We ran r2SCAN+rVV10 on a ScPO4(110)/CsH(100) stack and found that its W_sep is 0.77 J/m^2, its shortest interatomic distance across the interface is 1.89 angstrom and its interface dipole barrier is 2.63 eV.
We ran r2SCAN+rVV10 on a ZrW2(110)/NiB(010) stack and found that its W_sep is 4.66 J/m^2, its shortest interatomic distance across the interface is 2.15 angstrom and its interfacial contact potential is -1.02 eV.
We ran r2SCAN+rVV10 on a GaAs(111)B/cubic CdS(111)A stack, fit 3 and found that its W_sep is 1.60 J/m^2, its shortest interatomic distance across the interface is 2.37 angstrom and its interface dipole potential step is 0.77 eV.
We ran r2SCAN+rVV10 on a CrN(100)/InP(100) stack and found that its W_sep is 1.18 J/m^2, its shortest interatomic distance across the interface is 2.23 angstrom and its interface dipole barrier is -0.24 eV.
We ran r2SCAN+rVV10 on Ag(111) on NaCl(110) (rock salt type) (remark: this method failed a lab check: a work of adhesion's change between two substrates) and found that its W_sep is 0.46 J/m^2, its work of adhesion (capped at twice the metal surface energy) is 0.46 J/m^2 and its Young's contact angle is 129 deg.
We ran r2SCAN+rVV10 on a CuCl(111)A/SnSe2(0001) stack and found that its W_sep is 0.52 J/m^2, its shortest interatomic distance across the interface is 2.32 angstrom and its interface dipole barrier is -0.64 eV.
We ran r2SCAN+rVV10 on P42/mnm SnO2(101) on Pmn21 Te2SO7(110) and found that its W_sep is 1.06 J/m^2, its shortest interatomic distance across the interface is 1.99 angstrom and its interface dipole barrier is -0.52 eV.
We ran r2SCAN+rVV10 on a ZrSi2(010)/Pd3Sn(100) stack and found that its W_sep is 4.43 J/m^2, its shortest interatomic distance across the interface is 2.31 angstrom and its interfacial contact potential is -0.63 eV.